DFT results

We ran DFT-r2SCAN on Au1 Cu2 Y2 (C2/m) and found that its reflectance at 450 nm is 45 %, its reflectance at 550 nm is 58 %, its reflectance at 633 nm is 66 % and its reflectance at 650 nm is 67 %.